{"formula": "Ag substituting for Ru at the Σ3 (112)[11̄0] symmetric tilt grain boundary in CsCl-type RuAl", "case": "4.59 at/nm² of solute", "xc": "DFT (r2SCAN)", "remark": "the solute's site lies off the boundary plane", "shortest Ag-Al distance [Å]": 2.58, "shortest Ag-Ru distance [Å]": 2.98, "Bader charge of the Ag solute [e]": -1.13, "expansion normal to the boundary, relative to the clean one [Å]": 0.15}